{"compound": "amorphous oxide with a metal composition of In:Ga:Zn = 2:1:3", "system": "O atom (neighbours Zn at 2.10 Å (which has 5 O), In at 2.19 Å (5 O), In at 2.21 Å (5 O), In at 2.48 Å (6 O), In at 2.53 Å (6 O)), pristine, quenched model 7, 1 eV broadening, energies calibrated against the measured ZnO peak", "method": "LAK with a full core hole on r²SCAN geometries", "remark": "such values missed their lab check; a learned potential made the glass", "onset of the O K-edge absorption (where the cross-section reaches 0.25 Mb) [eV]": 531.63, "centroid of the O K-edge absorption (over 528 to 548 eV) [eV]": 537.79, "peak energy of the O K-edge absorption (the only peak) [eV]": 533.2}
{"compound": "reaction Ni(Me-amd)2(g) + Si2H6(g) → NiSi2(s) + 2 HMe-amd(g) + 2 H2(g)", "system": "HMe-amd: N,N'-dimethylacetamidine, Me-amd: N,N'-dimethylacetamidinate", "method": "RPBE//rev-vdW-DF2", "remark": "this method missed its lab check, putting depositions too far uphill", "electronic reaction energy [eV]": -2.52, "reaction free energy with each gas at 1 bar (200 °C) [eV]": -3.44, "reaction free energy with each gas at 1 bar (300 °C) [eV]": -3.65, "reaction free energy with each gas at 1 bar (400 °C) [eV]": -3.86}
{"compound": "clean Mo(110) surface", "system": "band of the bend of CH bonded to two C and two Mo (the 3rd highest in wavenumber of 3 such; one mode per cell) at the reacting site after the step aniline → NHPh* + H* (aniline dissociates at a bond to H), lateral cell size 1.1 nm²", "method": "r²SCAN+rVV10", "remark": "the product may have lower forms", "share of the named motion in the band [%]": 68}
{"compound": "reaction Ru(cymene)(chd)(g) + 69/4 O2(g) → Ru(s) + 16 CO2(g) + 17/2 H2(g) + 5/2 H2O(g)", "system": "chd: 1,3-cyclohexadiene, cymene: p-cymene", "method": "ωB97M(2) with measured sublimation enthalpies", "remark": "the same calculation in ωB97M-V missed its lab check", "reaction enthalpy at 298 K [eV]": -71.02}
{"compound": "baddeleyite-type HfO2", "system": "point defect Os_Hf, charge +2, spin 1, about C1 symmetry, nucleus: Hf with 7 O at 2.02 to 2.23 Å, 3.44 Å from the atom with the most spin", "method": "DFT-HSE06", "net spin on the atom (in its Voronoi cell) [electrons]": 0.003, "net p spin on the atom (in its PAW sphere) [electrons]": 0.001, "net d spin on the atom (in its PAW sphere) [electrons]": 0.002}
{"compound": "VSi2", "space_group": "No. 180", "system": "S interstitial migration, S pushing Si off its site, fastest direction lying in (001), partial pressures of H2S and H2 both 1 bar, treated as dilute with compound formation neglected", "method": "PBEsol + harmonic transition-state theory on rescaled r²SCAN geometries and vibrations", "remark": "not checked against measurements; an unconverged hop may be higher; reaching this path from the most stable site may cost more", "log10 of the permeability in atoms/(m s) (100 °C)": -56.6, "log10 of the permeability in atoms/(m s) (400 °C)": -22.9, "log10 of the permeability in atoms/(m s) (800 °C)": -7.2}
{"compound": "wurtzite GaN", "system": "(Si_Ga + F_i) complex, charge 0, Cs symmetry, local vibrational mode: the 4th highest of 10 found about its light atoms, mostly of atoms other than the defect's Si and F", "method": "DFT-r2SCAN", "remark": "further local modes may be missing; may lie within the host's longitudinal optical band", "isotope shift of the harmonic wavenumber (³⁰Si in place of ²⁸Si at the defect's Si) [cm-1]": -1.1}
{"compound": "wurtzite AlN", "space_group": "No. 186", "system": "(Si_Al + Y_Al) complex, charge 0, spin 1/2, about C1 symmetry, nucleus: Y with 5 N at 2.15 to 2.92 Å, part of the defect, 2.96 Å from the atom with the most spin", "method": "DD-PBE0 on HSE06 geometries", "net spin on the atom (in its Voronoi cell) [electrons]": 0.188}
{"compound": "first transition state in the aqueous cleavage of the Si-B bond of SiF3-BH3⁻ (a cluster model of boron-doped silicon) by HF", "system": "3 further explicit waters, etchant at 1 mol/L, associative path; at this point: Si-F forms and H transfer", "method": "B3LYP-D4/C-PCM", "Si-B distance (bond to the leaving group) [Å]": 1.987, "magnitude of the imaginary frequency [cm-1]": 150, "Si-F distance (forming bond) [Å]": 2.078, "angle between the forming bond and the bond to the leaving group [degrees]": 93}
{"compound": "Ge(100)-(2×1) with coadsorbed SH and H (one pair per dimer, all SH along one edge of the dimer row)", "system": "band of the antisymmetric C-H stretch of CH3 bonded to N (the lower in wavenumber of 2 such; 9 modes per cell) at the reacting site after the step S-H* + Hf(NMe2)4 → S-Hf(NMe2)3* + HNMe2, lateral cell size 1.3 nm²", "method": "rev-vdW-DF2", "remark": "the product may have lower forms", "harmonic wavenumber (intensity-weighted mean) [cm-1]": 2915}
{"compound": "complex of Re(CH3)Cl4 with Al(CH3)2Cl formed when ReCl5 and Al(CH3)3 exchange ligands in the gas phase", "system": "in the S = 1 spin state", "method": "ωB97X-D3(BJ)", "entropy at 298 K and 1 bar relative to the separated reactants [J/(mol K)]": -177.9, "Cl-Al distance (additional bond between the two reactants) [Å]": 2.32, "Cl-Al Mayer bond order (additional bond between the two reactants)": 0.59, "total Hirshfeld charge on the first reactant's atoms [e]": -0.03, "net spin population on the first reactant's atoms": 2.00}
{"compound": "amorphous Ga2O3", "system": "O atom (bonded to 3 Ga; 3.10 Å from the defect) at interstitial H (charge +1; as a hydroxyl; nearest metals Ga at 2.4 Å, Ga at 2.5 Å, Ga at 3.0 Å, Ga at 3.1 Å and Ga at 3.2 Å)", "method": "LAK on r²SCAN geometries", "remark": "such values missed their lab check; a learned potential made the glass", "quadrupole coupling C_Q of ¹⁷O [MHz]": 4.10}